First-principles data

Co₂NbSi₂ (#139), +1.6% equibiaxial strain in (100) by mBEEF -> near-Fermi-level density of states (DOS, window half-width ≈ 0.2 eV) 0.434 states/eV per atom, energy difference ΔE with respect to the unstrained lattice 7.306 meV atom⁻¹, average in-plane stress (σ_xx + σ_yy)/2 (tensile > 0) 6.184 GPa
MnFe₂Ni (#139), ε_biax = +2% in the (001) plane, all other strains zero by DFT (PBEsol) (remark: doubtful) -> near-Fermi-level density of states (DOS, window half-width ≈ 0.2 eV) 0.994 states/eV per atom, average Fermi velocity 2.414 10⁵ m/s, spin polarization near the Fermi level -36.50 %, max. atomic spin moment m_s 2.435 μB, energy difference ΔE with respect to the unstrained lattice 12.44 meV atom⁻¹, average in-plane stress (σ_xx + σ_yy)/2 (tensile > 0) 8.657 GPa
Sr2Al3Sn (R-3m) by DFT-LDA -> near-Fermi-level density of states (DOS, window half-width ≈ 0.2 eV) 0.457 states/eV per atom
SrAu2Si2 (I4/mmm) by rSCAN -> near-Fermi-level density of states (DOS, window half-width ≈ 0.2 eV) 0.291 states/eV per atom
YRh₂Sn (#139) by DFT-LDA -> near-Fermi-level density of states (DOS, window half-width ≈ 0.2 eV) 0.434 states/eV per atom, average Fermi velocity 5.005 10⁵ m/s
YCu₂As₂ (#164) by HSE06 hybrid DFT -> near-Fermi-level density of states (DOS, window half-width ≈ 0.2 eV) 0.363 states/eV per atom
B19 TiPt (#51), -1% equibiaxial strain in (001) by DFT (PBEsol) -> near-Fermi-level density of states (DOS, window half-width ≈ 0.2 eV) 0.953 states/eV per atom, average Fermi velocity 3.538 10⁵ m/s, energy difference ΔE with respect to the unstrained lattice 3.886 meV atom⁻¹, average in-plane stress (σ_xx + σ_yy)/2 (tensile > 0) -4.297 GPa
VRuCoSi₃ (#160) by HISS -> near-Fermi-level density of states (DOS, window half-width ≈ 0.2 eV) 0.330 states/eV per atom
CaGa₃ (#221) by DFT-LDA -> near-Fermi-level density of states (DOS, window half-width ≈ 0.2 eV) 0.393 states/eV per atom, average Fermi velocity 9.781 10⁵ m/s, Hill-averaged shear modulus G_H 39.45 GPa, E_Hill 95.85 GPa, c11 103.2 GPa, c12 32.39 GPa
Ir₃PtGa₄ (#123) by HSE06 hybrid DFT -> near-Fermi-level density of states (DOS, window half-width ≈ 0.2 eV) 0.156 states/eV per atom
YV₂Ga₂ (#139), at 10 GPa by WC -> near-Fermi-level density of states (DOS, window half-width ≈ 0.2 eV) 0.947 states/eV per atom
Sc₂TiN (#71), cell parameters taken from Sc₂ZrN by DFT (PBEsol) -> near-Fermi-level density of states (DOS, window half-width ≈ 0.2 eV) 0.933 states/eV per atom, average Fermi velocity 2.112 10⁵ m/s, isotropically averaged Drude plasma energy 2.834 eV, directionally averaged resistivity–mean free path product 14.95 10⁻¹⁶ Ω m²
BaLaAu₂Sn₂ (#164), [0001] axis strained uniaxially by +1.5% by mTASK -> near-Fermi-level density of states (DOS, window half-width ≈ 0.2 eV) 0.651 states/eV per atom
L10 AuCu (P4/mmm), +2% uniaxial strain along [110], other dimensions held by DFT (PBEsol) -> near-Fermi-level density of states (DOS, window half-width ≈ 0.2 eV) 0.300 states/eV per atom, average Fermi velocity 9.273 10⁵ m/s, energy difference ΔE with respect to the unstrained lattice 3.334 meV atom⁻¹, σ_uniaxial (tensile > 0) 3.986 GPa
In4AlNSb4 (R3m) by LAK -> near-Fermi-level density of states (DOS, window half-width ≈ 0.2 eV) 0.138 states/eV per atom
TiZrTa₂Si₂ (#107) by TM -> near-Fermi-level density of states (DOS, window half-width ≈ 0.2 eV) 0.493 states/eV per atom